Computed values

| Compound | Space group | System | Method | Remark | Result |
|---|---|---|---|---|---|
| Ta₂WMo₆ | - | (100)-oriented slab, slab thickness of about 12 Å, indexed in the ordered cell, Mo atoms nearest the surface replaced with Co | HISS+SOC | - | calculated bandgap 0.0 eV |
| Cu₈In | I4/mmm, No. 139 | - | r2SCAN meta-GGA | - | near-Fermi-level density of states (DOS, window half-width ≈ 0.4 eV) 0.299 states/eV per atom; arithmetic mean of the Voigt and Reuss shear moduli 45.14 GPa; Hill Young's modulus E_H 122.6 GPa; elastic stiffness constant C11 225.1 GPa; elastic stiffness constant C12 82.01 GPa; elastic stiffness constant C13 126.9 GPa |
| Sr₃Mg₄Y | P4/mmm, No. 123 | neutral native Sr interstitial (Srᵢ), 32-atom cell, chemical potentials of the pure elements | SCAN+rVV10 | doubtful: it includes the strain energy of another functional's geometry | ΔE_f 2.2 eV |
| Sr₂TiTaO₆ | Fm3̄m, No. 225 | Rb incorporated on the Sr sublattice (RbSr), site fraction 1/8 | r²SCAN+SOC | - | near-Fermi-level density of states (DOS, window half-width ≈ 0.4 eV) 0.190 states/eV per atom |
| α-magnesium chloride | - | ultrathin sheet, 2 monolayers | rSCAN | - | IP 8.7 eV |
| Ta₃B₄ | Immm, No. 71 | Cl incorporated on the B sublattice (ClB) (9-fold site), site fraction 1/20 | HSE06 hybrid DFT | - | near-Fermi-level density of states (DOS, window half-width ≈ 0.4 eV) 0.235 states/eV per atom |
| Mg₄La₂RhAg | Amm2, No. 38 | neutral La vacancy (VLa) (17-fold site), supercell of 32 atoms | HISS | - | near-Fermi-level density of states (DOS, window half-width ≈ 0.4 eV) 0.523 states/eV per atom |
| YHf2Zr3N6 | C2/m | (100) surface, 20.6 Å film | HISS | - | near-Fermi-level density of states (DOS, window half-width ≈ 0.2 eV) 0.248 states/eV per atom |
| Sr₂Fe₃O₃S₂ | Pbam, No. 55 | neutral O vacancy (VO) (6-fold site), 40-atom cell, chemical potentials of the pure elements | DFT-LDA | doubtful: it includes the strain energy of another functional's geometry | ΔE_f 4.8 eV |
| BaFeO₆I(112̄0) surface | P312, No. 149 | 5.2 Å thick layer | HSE06 hybrid DFT | not the ground state; doubtful: the cell isn't fully relaxed | CBM depth below vacuum 4.5 eV |
| A15 V3Pd | Pm-3n | - | optB88-vdW | - | near-Fermi-level density of states (DOS, window half-width ≈ 0.4 eV) 1.375 states/eV per atom |
| half-Heusler NbIrGe | - | neutral Ir on the Ge site (IrGe), 48-atom cell, chemical potentials of the pure elements | r²SCAN+D3(BJ) | - | ΔE_f 3.9 eV |
| Nb₂RuSi₂ | C2/m, No. 12 | neutral Ru vacancy (VRu), supercell of 30 atoms | B3PW91 | - | calculated occupied-unoccupied gap 0.000 eV |
| Zr₈Au(001) surface | I4/mmm, No. 139 | 8.4 Å thick layer | DFT (PBEsol) | - | E_vac − E_F 3.7 eV |
| In4GaAs4Sb | Imm2 | neutral As vacancy (site 2 of 4), 30-atom cell, from the pure elements | DFT (PBEsol) | - | ΔE_f 2.4 eV |
| Y₈Bi₃SbTe₄ | R3̄m, No. 166 | neutral B in an interstitial position (Bᵢ), 32-atom cell, chemical potentials of the pure elements | MACE-MPA-0 (machine-learned potential) | - | ΔE_f 2.3 eV |
| Mg₃LaY₂Ir₃(010) surface | Amm2, No. 38 | 6.3 Å thick layer | r2SCAN meta-GGA | - | average nearest-neighbour interatomic distance 2.738 Å; height difference between the highest and lowest nuclei in the film 4.910 Å; shortest interatomic distance d_min 2.647 Å |
| Fe₂MnSnN | P4/mmm, No. 123 | - | SOGGA | doubtful: the result may owe much to the strain of another method's geometry | near-Fermi-level density of states (DOS, window half-width ≈ 0.4 eV) 1.086 states/eV per atom; spin polarisation of the electronic states near the Fermi level -9.86 %; maximum local spin moment 1.797 μB |
| La₅Pd₂Au | I4/mcm, No. 140 | - | r2SCAN meta-GGA | - | unit-cell parameter a 8.309 Å; lattice parameter c 12.99 Å |
| Ta2WAl | P4/mmm | - | r²SCAN+SOC | - | near-Fermi-level density of states (DOS, window half-width ≈ 0.2 eV) 0.489 states/eV per atom; mean Fermi speed 3.441 10⁵ m/s |
| CaMgYZn | - | (110)-oriented slab, t ≈ 10 Å, outermost Ca atoms replaced with Li | optB88-vdW | - | near-Fermi-level density of states (DOS, window half-width ≈ 0.2 eV) 0.819 states/eV per atom |
| BaN3Cl | P21/m | - | HISS | - | calculated E_g (direct) 6.120 eV |
| RuCl2Br | Cc | neutral Ru vacancy, 32-atom cell, from the pure elements | vdW-DF-cx | doubtful: it includes the strain energy of another functional's geometry | ΔE_f 1.5 eV |
| WMoS₂Se₂ | P6̄m2, No. 187 | neutral Mo on the W site (MoW) (next to 6 S), 36-atom cell, chemical potentials of the pure elements | r²SCAN+D3(BJ) | - | ΔE_f -0.2 eV |